Computed values

formula	space group	case	method	remark	activation energy for net-transport (non-tracer) diffusion of Pd along the c axis at 300 °C [eV]	activation volume for net-transport (non-tracer) diffusion of Pd along the c axis [atomic volumes]
Pd<sub>2</sub>Si (palladium silicide)	P-62m, No. 189	stoichiometric crystal	r2SCAN + transition-state theory with r2SCAN vibrations	this method missed its lab check on diffusion in compounds; the crystal distorts easily, so it may depend on the cell; a lower path may exist	1.70	0.78